Relaxed structures from a DFT study of HCOOH adsorbed on Ir(211) precovered with 1.6 (EtCp) per nm²

They can include metastable forms and reference structures, such as a clean host or a free molecule. Learned potentials proposed many of the starting structures, and made any amorphous part.

A slab (C22H29Ir120O2), relaxed in rev-vdW-DF2 with the first 60 atoms held:
173
Lattice="13.643 0 0 -2.7286 13.3674 0 0 0 25" pbc="T T F"
Ir 6.822 0 6
Ir -0.273 1.337 6
Ir 6.276 2.674 6
Ir -0.819 4.01 6
Ir 5.73 5.347 6
Ir -1.364 6.684 6
Ir 5.184 8.02 6
Ir -1.91 9.357 6
Ir 4.639 10.694 6
Ir -2.456 12.031 6
Ir 2.183 0.446 6.788
Ir 8.732 1.782 6.788
Ir 1.637 3.119 6.788
Ir 8.186 4.456 6.788
Ir 1.091 5.792 6.788
Ir 7.64 7.129 6.788
Ir 0.546 8.466 6.788
Ir 7.094 9.803 6.788
Ir 0 11.139 6.788
Ir 6.549 12.476 6.788
Ir 11.187 0.891 7.575
Ir 4.093 2.228 7.575
Ir 10.642 3.565 7.575
Ir 3.547 4.901 7.575
Ir 10.096 6.238 7.575
Ir 3.002 7.575 7.575
Ir 9.55 8.912 7.575
Ir 2.456 10.248 7.575
Ir 9.004 11.585 7.575
Ir 1.91 12.922 7.575
Ir 0 0 8.363
Ir 6.549 1.337 8.363
Ir -0.546 2.674 8.363
Ir 6.003 4.01 8.363
Ir -1.091 5.347 8.363
Ir 5.457 6.684 8.363
Ir -1.637 8.02 8.363
Ir 4.912 9.357 8.363
Ir -2.183 10.694 8.363
Ir 4.366 12.031 8.363
Ir 9.004 0.446 9.151
Ir 1.91 1.782 9.151
Ir 8.459 3.119 9.151
Ir 1.364 4.456 9.151
Ir 7.913 5.792 9.151
Ir 0.819 7.129 9.151
Ir 7.367 8.466 9.151
Ir 0.273 9.803 9.151
Ir 6.822 11.139 9.151
Ir -0.273 12.476 9.151
Ir 4.366 0.891 9.938
Ir 10.914 2.228 9.938
Ir 3.82 3.565 9.938
Ir 10.369 4.901 9.938
Ir 3.274 6.238 9.938
Ir 9.823 7.575 9.938
Ir 2.729 8.912 9.938
Ir 9.277 10.248 9.938
Ir 2.183 11.585 9.938
Ir 8.732 12.922 9.938
Ir 6.792 0.002 10.711
Ir 13.342 1.339 10.721
Ir 6.25 2.668 10.716
Ir 12.805 4.007 10.718
Ir 5.702 5.348 10.731
Ir 12.259 6.675 10.723
Ir 5.164 8.013 10.722
Ir 11.707 9.353 10.722
Ir 4.613 10.683 10.726
Ir 11.16 12.021 10.719
Ir 8.699 1.775 11.448
Ir 8.156 4.458 11.449
Ir -0.019 11.13 11.445
Ir 2.146 0.444 11.456
Ir 1.607 3.126 11.475
Ir 1.071 5.781 11.479
Ir 7.617 7.138 11.477
Ir 0.532 8.454 11.452
Ir 7.071 9.788 11.485
Ir 6.517 12.459 11.464
Ir 11.195 0.862 12.277
Ir 4.098 2.244 12.275
Ir 10.647 3.566 12.253
Ir 3.546 4.91 12.286
Ir 10.102 6.261 12.276
Ir 3.013 7.578 12.331
Ir 9.548 8.913 12.28
Ir 2.463 10.245 12.297
Ir 9.011 11.577 12.311
Ir 1.912 12.903 12.278
Ir 6.545 1.337 13.148
Ir 13.088 2.673 13.14
Ir 5.999 4.008 13.123
Ir 12.546 5.352 13.139
Ir 5.463 6.682 13.138
Ir -1.638 8.026 13.129
Ir 4.917 9.351 13.109
Ir -2.176 10.693 13.134
Ir 4.355 12.044 13.097
Ir 10.913 13.358 13.146
Ir 0.218 9.799 13.748
Ir 8.975 0.455 13.775
Ir 1.88 1.748 13.755
Ir 8.426 3.105 13.774
Ir 7.895 5.747 13.756
Ir 0.782 7.15 13.763
Ir 6.779 11.163 13.78
Ir -0.296 12.47 13.769
Ir 1.305 4.434 13.894
Ir 7.313 8.459 13.918
Ir 4.264 0.868 14.488
Ir 10.804 2.238 14.488
Ir 10.28 4.836 14.492
Ir 9.215 10.241 14.55
Ir 8.671 12.957 14.544
Ir 3.736 3.503 14.555
Ir 3.183 6.224 14.568
Ir 9.746 7.502 14.555
Ir 2.667 8.932 14.59
Ir 2.088 11.612 14.604
H 0.117 0.034 15.593
H 5.678 11.105 15.828
C 1.477 4.44 16.072
C 7.536 8.517 16.097
H 6.607 3.997 16.202
H -0.999 7.628 16.212
C 2.569 3.455 16.368
C 2.104 5.768 16.373
C 8.58 7.478 16.37
C 8.239 9.814 16.395
H 7.628 0.035 16.455
H 0.471 4.237 16.462
H 6.531 8.358 16.512
C 1.898 9.399 16.55
C 1.44 10.818 16.546
O 0.221 0.065 16.618
C 3.347 9.429 16.611
C 9.636 9.556 16.632
H 2.346 2.441 16.707
C 3.803 4.139 16.681
C 3.505 5.591 16.658
H 8.315 6.472 16.702
H 1.505 6.603 16.733
C 9.854 8.092 16.668
C 3.766 10.819 16.68
C 2.603 11.657 16.721
O 8.904 12.982 16.68
H 7.723 10.686 16.791
H 0.429 11.111 16.827
C 5.159 11.276 16.822
H 1.278 8.61 16.971
H 3.984 8.623 16.977
H 10.319 10.249 17.129
H 2.607 12.682 17.087
C 6.295 4.181 17.241
H 4.125 6.307 17.201
C -1.302 7.917 17.231
C 5.337 12.737 17.218
C 10.002 13.21 17.217
H 4.962 2.475 17.345
H -1.213 9.013 17.303
H 6.403 12.989 17.297
H 6.282 5.272 17.397
H 10.85 6.356 17.4
C 4.922 3.565 17.511
C 10.917 7.451 17.52
H 5.682 10.594 17.518
H 7.055 3.753 17.911
H -0.6 7.471 17.954
H 4.857 12.953 18.185
H 10.071 13.238 18.315
H 4.656 3.716 18.577
H 10.668 7.67 18.579

A slab (C22H29Ir120O2), relaxed in rev-vdW-DF2 with the first 60 atoms held:
173
Lattice="13.643 0 0 -2.7286 13.3674 0 0 0 25" pbc="T T F"
Ir 6.822 0 6
Ir -0.273 1.337 6
Ir 6.276 2.674 6
Ir -0.819 4.01 6
Ir 5.73 5.347 6
Ir -1.364 6.684 6
Ir 5.184 8.02 6
Ir -1.91 9.357 6
Ir 4.639 10.694 6
Ir -2.456 12.031 6
Ir 2.183 0.446 6.788
Ir 8.732 1.782 6.788
Ir 1.637 3.119 6.788
Ir 8.186 4.456 6.788
Ir 1.091 5.792 6.788
Ir 7.64 7.129 6.788
Ir 0.546 8.466 6.788
Ir 7.094 9.803 6.788
Ir 0 11.139 6.788
Ir 6.549 12.476 6.788
Ir 11.187 0.891 7.575
Ir 4.093 2.228 7.575
Ir 10.642 3.565 7.575
Ir 3.547 4.901 7.575
Ir 10.096 6.238 7.575
Ir 3.002 7.575 7.575
Ir 9.55 8.912 7.575
Ir 2.456 10.248 7.575
Ir 9.004 11.585 7.575
Ir 1.91 12.922 7.575
Ir 0 0 8.363
Ir 6.549 1.337 8.363
Ir -0.546 2.674 8.363
Ir 6.003 4.01 8.363
Ir -1.091 5.347 8.363
Ir 5.457 6.684 8.363
Ir -1.637 8.02 8.363
Ir 4.912 9.357 8.363
Ir -2.183 10.694 8.363
Ir 4.366 12.031 8.363
Ir 9.004 0.446 9.151
Ir 1.91 1.782 9.151
Ir 8.459 3.119 9.151
Ir 1.364 4.456 9.151
Ir 7.913 5.792 9.151
Ir 0.819 7.129 9.151
Ir 7.367 8.466 9.151
Ir 0.273 9.803 9.151
Ir 6.822 11.139 9.151
Ir -0.273 12.476 9.151
Ir 4.366 0.891 9.938
Ir 10.914 2.228 9.938
Ir 3.82 3.565 9.938
Ir 10.369 4.901 9.938
Ir 3.274 6.238 9.938
Ir 9.823 7.575 9.938
Ir 2.729 8.912 9.938
Ir 9.277 10.248 9.938
Ir 2.183 11.585 9.938
Ir 8.732 12.922 9.938
Ir 6.792 0.001 10.711
Ir 13.341 1.339 10.721
Ir 6.25 2.668 10.716
Ir 12.805 4.007 10.718
Ir 5.702 5.348 10.731
Ir 12.259 6.674 10.723
Ir 5.164 8.012 10.723
Ir 11.707 9.353 10.722
Ir 4.613 10.683 10.726
Ir 11.16 12.021 10.719
Ir 8.699 1.775 11.448
Ir 8.156 4.458 11.449
Ir -0.019 11.13 11.445
Ir 2.146 0.444 11.456
Ir 1.607 3.126 11.475
Ir 1.071 5.781 11.479
Ir 7.616 7.138 11.477
Ir 0.532 8.454 11.452
Ir 7.071 9.788 11.485
Ir 6.517 12.459 11.464
Ir 11.195 0.862 12.277
Ir 4.098 2.244 12.275
Ir 10.647 3.566 12.253
Ir 3.546 4.909 12.286
Ir 10.102 6.261 12.276
Ir 3.013 7.577 12.331
Ir 9.548 8.913 12.28
Ir 2.463 10.245 12.297
Ir 9.01 11.576 12.311
Ir 1.912 12.903 12.278
Ir 6.545 1.337 13.148
Ir 13.088 2.673 13.14
Ir 5.999 4.008 13.123
Ir 12.546 5.352 13.139
Ir 5.463 6.681 13.138
Ir -1.638 8.026 13.129
Ir 4.917 9.351 13.109
Ir -2.176 10.693 13.134
Ir 4.355 12.044 13.097
Ir 10.912 13.358 13.146
Ir 0.217 9.799 13.747
Ir 8.975 0.455 13.775
Ir 1.88 1.747 13.755
Ir 8.426 3.105 13.774
Ir 7.895 5.747 13.756
Ir 0.782 7.15 13.763
Ir 6.779 11.163 13.78
Ir -0.296 12.469 13.768
Ir 1.304 4.436 13.894
Ir 7.312 8.458 13.918
Ir 4.264 0.868 14.488
Ir 10.804 2.238 14.488
Ir 10.28 4.836 14.492
Ir 9.215 10.241 14.55
Ir 8.671 12.957 14.544
Ir 3.735 3.502 14.555
Ir 3.184 6.223 14.568
Ir 9.746 7.502 14.555
Ir 2.667 8.931 14.59
Ir 2.087 11.612 14.604
H 0.121 0.014 15.593
H 5.677 11.104 15.829
C 1.476 4.443 16.072
C 7.535 8.516 16.097
H 6.605 3.931 16.2
H -1 7.628 16.212
C 2.563 3.453 16.366
C 2.11 5.768 16.374
C 8.58 7.477 16.37
C 8.238 9.813 16.394
H 7.625 0.035 16.451
H 0.469 4.245 16.462
H 6.53 8.357 16.512
C 1.898 9.398 16.55
C 1.439 10.817 16.546
O 0.225 0.043 16.618
C 3.347 9.429 16.611
C 9.635 9.556 16.632
H 2.335 2.439 16.702
C 3.8 4.129 16.681
C 3.511 5.583 16.658
H 8.314 6.472 16.702
H 1.515 6.605 16.738
C 9.854 8.091 16.668
C 3.765 10.819 16.679
C 2.602 11.656 16.721
O 8.904 12.981 16.68
H 7.722 10.685 16.791
H 0.428 11.11 16.826
C 5.158 11.277 16.822
H 1.278 8.609 16.97
H 3.984 8.623 16.977
H 10.318 10.248 17.13
H 2.605 12.682 17.087
C 6.295 4.137 17.236
H 4.136 6.296 17.2
C -1.302 7.917 17.232
C 5.335 12.739 17.215
C 10.004 13.199 17.217
H -1.214 9.013 17.303
H 6.4 12.992 17.293
H 4.934 2.455 17.359
H 6.298 5.231 17.373
H 10.85 6.356 17.401
C 4.913 3.547 17.514
C 10.916 7.451 17.521
H 5.681 10.597 17.519
H 7.048 3.709 17.914
H -0.601 7.472 17.955
H 4.854 12.956 18.182
H 10.073 13.226 18.315
H 4.65 3.712 18.579
H 10.667 7.67 18.579

A slab (C22H29Ir120O2), relaxed in rev-vdW-DF2 with the first 60 atoms held:
173
Lattice="13.643 0 0 -2.7286 13.3674 0 0 0 25" pbc="T T F"
Ir 6.822 0 6
Ir -0.273 1.337 6
Ir 6.276 2.674 6
Ir -0.819 4.01 6
Ir 5.73 5.347 6
Ir -1.364 6.684 6
Ir 5.184 8.02 6
Ir -1.91 9.357 6
Ir 4.639 10.694 6
Ir -2.456 12.031 6
Ir 2.183 0.446 6.788
Ir 8.732 1.782 6.788
Ir 1.637 3.119 6.788
Ir 8.186 4.456 6.788
Ir 1.091 5.792 6.788
Ir 7.64 7.129 6.788
Ir 0.546 8.466 6.788
Ir 7.094 9.803 6.788
Ir 0 11.139 6.788
Ir 6.549 12.476 6.788
Ir 11.187 0.891 7.575
Ir 4.093 2.228 7.575
Ir 10.642 3.565 7.575
Ir 3.547 4.901 7.575
Ir 10.096 6.238 7.575
Ir 3.002 7.575 7.575
Ir 9.55 8.912 7.575
Ir 2.456 10.248 7.575
Ir 9.004 11.585 7.575
Ir 1.91 12.922 7.575
Ir 0 0 8.363
Ir 6.549 1.337 8.363
Ir -0.546 2.674 8.363
Ir 6.003 4.01 8.363
Ir -1.091 5.347 8.363
Ir 5.457 6.684 8.363
Ir -1.637 8.02 8.363
Ir 4.912 9.357 8.363
Ir -2.183 10.694 8.363
Ir 4.366 12.031 8.363
Ir 9.004 0.446 9.151
Ir 1.91 1.782 9.151
Ir 8.459 3.119 9.151
Ir 1.364 4.456 9.151
Ir 7.913 5.792 9.151
Ir 0.819 7.129 9.151
Ir 7.367 8.466 9.151
Ir 0.273 9.803 9.151
Ir 6.822 11.139 9.151
Ir -0.273 12.476 9.151
Ir 4.366 0.891 9.938
Ir 10.914 2.228 9.938
Ir 3.82 3.565 9.938
Ir 10.369 4.901 9.938
Ir 3.274 6.238 9.938
Ir 9.823 7.575 9.938
Ir 2.729 8.912 9.938
Ir 9.277 10.248 9.938
Ir 2.183 11.585 9.938
Ir 8.732 12.922 9.938
Ir 13.34 1.339 10.713
Ir 6.247 2.675 10.717
Ir 12.798 4.005 10.719
Ir 5.713 5.345 10.717
Ir 12.251 6.687 10.731
Ir 5.165 8.012 10.722
Ir 11.714 9.349 10.724
Ir 4.612 10.689 10.722
Ir 11.162 12.02 10.727
Ir 4.063 13.354 10.718
Ir 1.606 3.117 11.448
Ir 6.531 12.466 11.446
Ir 2.153 0.429 11.461
Ir 8.69 1.78 11.46
Ir 8.155 4.464 11.479
Ir 1.061 5.795 11.452
Ir 7.62 7.118 11.48
Ir 0.524 8.474 11.478
Ir 7.08 9.79 11.453
Ir -0.021 11.126 11.485
Ir 3.559 4.915 12.242
Ir 11.19 0.872 12.277
Ir 4.097 2.224 12.261
Ir 10.645 3.581 12.274
Ir 10.096 6.245 12.287
Ir 3.008 7.592 12.278
Ir 9.561 8.913 12.33
Ir 2.453 10.249 12.282
Ir 9.013 11.581 12.297
Ir 1.921 12.916 12.318
Ir 13.638 0.012 13.098
Ir 6.541 1.324 13.111
Ir 5.989 4.008 13.123
Ir 12.548 5.344 13.121
Ir 5.452 6.687 13.14
Ir -1.628 8.02 13.14
Ir 4.91 9.36 13.128
Ir -2.178 10.689 13.107
Ir 4.373 12.031 13.133
Ir -0.547 2.674 13.153
Ir 6.765 11.136 13.748
Ir 8.976 0.443 13.77
Ir 1.869 1.789 13.769
Ir 8.429 3.081 13.759
Ir 1.338 4.442 13.78
Ir 0.799 7.083 13.758
Ir 7.331 8.486 13.764
Ir -0.293 12.507 13.781
Ir 7.851 5.771 13.9
Ir 0.219 9.795 13.919
Ir 10.812 2.204 14.486
Ir 3.191 6.176 14.495
Ir 4.277 0.92 14.555
Ir 3.711 3.535 14.555
Ir 10.282 4.837 14.556
Ir 9.735 7.559 14.567
Ir 2.654 8.84 14.553
Ir 9.211 10.266 14.591
Ir 2.129 11.575 14.556
Ir 8.638 12.948 14.599
H -1.406 12.362 15.823
C 8.031 5.786 16.078
C 0.452 9.86 16.101
H -0.477 5.264 16.203
H 5.552 8.938 16.214
O 4.574 1.523 16.437
C 4.496 2.898 16.419
C 9.118 4.793 16.37
C 8.669 7.11 16.377
C 1.49 8.814 16.372
C 1.164 11.152 16.405
H 0.654 1.296 16.511
H 5.491 3.373 16.506
H 7.028 5.594 16.48
H -0.554 9.703 16.514
C 8.425 10.742 16.547
C 8.001 12.172 16.545
C 9.873 10.734 16.622
C 2.557 10.884 16.642
H 8.889 3.781 16.711
C 10.357 5.467 16.682
C 10.07 6.921 16.656
H 1.218 7.808 16.698
H 8.078 7.947 16.745
C 2.766 9.418 16.675
C 10.326 12.111 16.686
C 9.187 12.98 16.712
H 0.66 12.028 16.809
C -1.91 12.52 16.827
H 7 12.487 16.839
H 10.485 9.912 16.995
H 7.781 9.965 16.955
H 11.946 0.639 17.075
H 3.24 11.585 17.126
C -0.791 5.476 17.236
H 10.699 7.633 17.195
C 5.252 9.221 17.236
C 1.055 0.594 17.262
H 5.347 10.315 17.319
H 2.135 0.78 17.354
H 2.841 2.921 17.41
O 3.687 3.411 17.44
H 11.49 3.793 17.36
H -0.79 6.57 17.367
H 3.749 7.669 17.396
C 11.47 4.885 17.514
C 3.824 8.763 17.522
H -1.402 11.805 17.498
H -0.04 5.054 17.921
H 5.949 8.762 17.955
H 0.58 0.806 18.233
H 11.207 5.051 18.578
H 3.577 8.977 18.581

A slab (C22H29Ir120O2), relaxed in rev-vdW-DF2 with the first 60 atoms held:
173
Lattice="13.643 0 0 -2.7286 13.3674 0 0 0 25" pbc="T T F"
Ir 6.822 0 6
Ir -0.273 1.337 6
Ir 6.276 2.674 6
Ir -0.819 4.01 6
Ir 5.73 5.347 6
Ir -1.364 6.684 6
Ir 5.184 8.02 6
Ir -1.91 9.357 6
Ir 4.639 10.694 6
Ir -2.456 12.031 6
Ir 2.183 0.446 6.788
Ir 8.732 1.782 6.788
Ir 1.637 3.119 6.788
Ir 8.186 4.456 6.788
Ir 1.091 5.792 6.788
Ir 7.64 7.129 6.788
Ir 0.546 8.466 6.788
Ir 7.094 9.803 6.788
Ir 0 11.139 6.788
Ir 6.549 12.476 6.788
Ir 11.187 0.891 7.575
Ir 4.093 2.228 7.575
Ir 10.642 3.565 7.575
Ir 3.547 4.901 7.575
Ir 10.096 6.238 7.575
Ir 3.002 7.575 7.575
Ir 9.55 8.912 7.575
Ir 2.456 10.248 7.575
Ir 9.004 11.585 7.575
Ir 1.91 12.922 7.575
Ir 0 0 8.363
Ir 6.549 1.337 8.363
Ir -0.546 2.674 8.363
Ir 6.003 4.01 8.363
Ir -1.091 5.347 8.363
Ir 5.457 6.684 8.363
Ir -1.637 8.02 8.363
Ir 4.912 9.357 8.363
Ir -2.183 10.694 8.363
Ir 4.366 12.031 8.363
Ir 9.004 0.446 9.151
Ir 1.91 1.782 9.151
Ir 8.459 3.119 9.151
Ir 1.364 4.456 9.151
Ir 7.913 5.792 9.151
Ir 0.819 7.129 9.151
Ir 7.367 8.466 9.151
Ir 0.273 9.803 9.151
Ir 6.822 11.139 9.151
Ir -0.273 12.476 9.151
Ir 4.366 0.891 9.938
Ir 10.914 2.228 9.938
Ir 3.82 3.565 9.938
Ir 10.369 4.901 9.938
Ir 3.274 6.238 9.938
Ir 9.823 7.575 9.938
Ir 2.729 8.912 9.938
Ir 9.277 10.248 9.938
Ir 2.183 11.585 9.938
Ir 8.732 12.922 9.938
Ir 6.795 0.001 10.73
Ir 13.35 1.328 10.722
Ir 6.254 2.664 10.722
Ir 12.799 4.006 10.723
Ir 5.704 5.335 10.725
Ir 12.253 6.677 10.719
Ir 5.154 8.024 10.711
Ir 11.706 9.355 10.72
Ir 4.613 10.688 10.718
Ir 11.166 12.029 10.718
Ir 1.072 5.784 11.445
Ir 2.163 0.434 11.479
Ir 8.708 1.79 11.476
Ir 1.623 3.107 11.452
Ir 8.16 4.438 11.482
Ir 7.608 7.113 11.462
Ir 0.512 8.465 11.453
Ir 7.061 9.797 11.45
Ir -0.029 11.147 11.48
Ir 6.521 12.477 11.451
Ir 11.194 0.905 12.276
Ir 4.102 2.229 12.329
Ir 10.643 3.562 12.28
Ir 3.555 4.899 12.298
Ir 10.105 6.218 12.277
Ir 3.003 7.556 12.278
Ir 9.55 8.92 12.274
Ir 2.46 10.266 12.275
Ir 9.009 11.576 12.278
Ir 1.913 12.928 12.287
Ir -0.002 0.007 13.144
Ir 6.557 1.337 13.139
Ir -0.546 2.678 13.128
Ir 6.002 3.998 13.106
Ir -1.089 5.347 13.132
Ir 5.451 6.702 13.094
Ir 11.458 10.698 13.119
Ir 4.37 12.026 13.126
Ir 11.996 8.009 13.151
Ir 4.904 9.36 13.152
Ir 1.308 4.453 13.748
Ir 8.982 0.405 13.756
Ir 1.874 1.802 13.763
Ir 7.867 5.811 13.777
Ir 0.787 7.125 13.769
Ir 7.341 8.472 13.776
Ir 0.242 9.761 13.756
Ir 6.795 11.122 13.777
Ir 8.41 3.122 13.918
Ir -0.33 12.461 13.9
Ir 9.723 7.568 14.484
Ir 2.624 8.886 14.488
Ir 9.229 10.235 14.55
Ir 8.635 12.885 14.487
Ir 4.282 0.879 14.568
Ir 10.839 2.162 14.553
Ir 3.756 3.584 14.591
Ir 10.301 4.926 14.559
Ir 3.18 6.266 14.601
Ir 2.099 11.521 14.556
H 11.36 9.004 15.739
H 6.779 5.714 15.815
C 8.632 3.178 16.099
C -0.15 12.478 16.076
H 0.096 2.276 16.208
H 4.977 11.929 16.197
C 3.221 0.432 16.379
C 9.673 2.136 16.368
C 9.34 4.472 16.406
C 0.931 11.479 16.369
H 7.627 3.02 16.511
C 2.545 5.485 16.547
H 6.047 8.022 16.47
H -1.156 12.294 16.478
C 2.987 4.06 16.55
C 4.435 4.071 16.614
C 10.736 4.21 16.638
O 9.64 10.449 16.645
C 4.621 0.236 16.656
H 9.405 1.13 16.697
H 2.633 1.271 16.749
C 10.95 2.745 16.666
C 4.872 5.455 16.68
C 3.721 6.309 16.714
O 11.595 9.272 16.7
H 0.696 10.467 16.704
C 2.173 12.148 16.68
H 8.826 5.338 16.819
H 1.54 5.789 16.837
C 6.273 5.887 16.816
H 2.355 3.278 16.967
H 5.061 3.257 16.982
H 11.42 4.906 17.125
H 3.739 7.336 17.076
H 5.255 0.946 17.193
C -0.206 2.559 17.23
C 6.486 7.341 17.218
C 10.662 10.026 17.212
C 4.669 12.14 17.232
H -0.115 3.654 17.309
H 7.56 7.574 17.269
H 11.94 1.001 17.385
H 3.296 10.467 17.36
H 4.68 13.234 17.366
C 12.011 2.095 17.515
H 6.79 5.191 17.5
C 3.283 11.56 17.513
H 0.494 2.107 17.95
H 5.42 11.709 17.911
H 6.037 7.56 18.2
H 10.841 10.287 18.266
H 11.762 2.306 18.574
H 3.023 11.729 18.578
